Compound	Space group	System	Theory	Remark	Enthalpy of formation [eV per atom]	experiment
Al₂TaNbO₈	Imm2	-	DFT-PBEsol	-	-2.94	-
ZnSiO₃	Ibam	-	DFT (LDA)	doubtful: it includes the strain energy of another functional's geometry	-2.54	ZnSiO3 (phase not stated): formation enthalpy = -1260 kJ/mol (298 K)
Al₆Se₇	P2₁/m	-	DFT (LDA)	doubtful: it includes the strain energy of another functional's geometry	-0.67	-
LiAuSb	P4₂22	-	DFT-PBEsol	-	-0.21	-
CoVSe₄	Cmmm	-	SevenNet-0 (machine-learned potential)	-	-0.32	-
Ta₂O₅	Pbam	-	DFT-PBE	doubtful: it includes the strain energy of another functional's geometry	-2.74	Ta2O5 (phase not stated): formation enthalpy = -489 kcal/mol (298 K)
β-Ga₂O₃	-	-	SevenNet-l3i5 (machine-learned potential)	-	-1.85	formation enthalpy = -1089.1 kJ/mol (monoclinic, 298 K)
HfZr₂N₃	Cmcm	-	DFT (r2SCAN)	doubtful: it includes the strain energy of another functional's geometry	-1.99	-
Sb₂Al₃As₅	R3m	-	SevenNet-0 (machine-learned potential)	-	-0.25	-
PtGe₂	P6/mmm	-	rSCAN	doubtful: it includes the strain energy of another functional's geometry	0.39	-
Al₂NP	P3m1	-	PET-OMat-S (machine-learned potential)	-	-0.71	-
SrCdDySbO6	F-43m	-	DFT-PBE	-	-2.07	-
BN	Fm3̄m	-	DFT (LDA)	-	-0.17	BN (phase not stated): formation enthalpy = -254 kJ/mol (298 K)
TaGaAs	C2	-	PET-OMat-S (machine-learned potential)	-	-0.21	-
BaSrTi₂O₆	Cm	-	DFT-PBEsol	-	-3.25	-
In₆MoO₁₂	R3̄	-	SCAN	-	-1.91	-
Ge₂BiScS₅	P3m1	-	DFT (LDA)	doubtful: it includes the strain energy of another functional's geometry	-0.82	-
Sn₃BiSb₅Te₁₂	-	free-standing 2D crystal	DFT-PBEsol	-	-0.15	-
SnGeCO	P3m1	-	DFT-PBE	doubtful: it includes the strain energy of another functional's geometry	0.18	-
TiTa	Cmmm	-	DFT-PBEsol	-	0.06	-
Ti3W3C5	Cm	-	PET-OMat-S (machine-learned potential)	-	-0.52	-
Sc₂Ti₂O₇	C2/m	-	DFT-PBEsol	-	-3.34	-
LiCo₆P₄	P6̄m2	-	DFT (LDA)	doubtful: it includes the strain energy of another functional's geometry	-0.78	-
HfTi2VS8	P2/m	-	DFT-PBEsol	-	-1.19	-
Li2CuClBr2	P3m1	-	DFT (LDA)	doubtful: it includes the strain energy of another functional's geometry	-1.33	-
3C-SiC	F-43m	-	PBE+D3	-	-0.27	formation enthalpy = -65.3 kJ/mol (cubic, beta, 298.15 K)
Al3PAs2	Imm2	-	DFT-PBEsol	-	-0.48	-
CsOs₂S₆	Fd3̄m	-	DFT-PBE	-	-0.10	-
Ti₂NbVSi₄	Pmmm	-	DFT (LDA)	doubtful: it includes the strain energy of another functional's geometry	-0.48	-
ZrVCSi	R3m	-	DFT (r2SCAN)	-	-0.53	-
MnNiAs	Pmm2	-	MACE-MPA-0 (machine-learned potential)	-	-0.20	-
CuAu-ordered Ga2AsSb	P-4m2	-	PET-OMAD-S+D3(BJ) (machine-learned potential)	-	-0.15	-